- L12 FePt3 (Pm-3m): DFT-PBE (remark: not the ground state) net moment 1.1 μB per atom [measured: FePt3 (disordered fcc, Fm-3m): saturation moment per atom = 1 μB (disordered by cold working, low temperature)]
- MnFePd6 (P4/mmm): WC net moment 1.1 μB per atom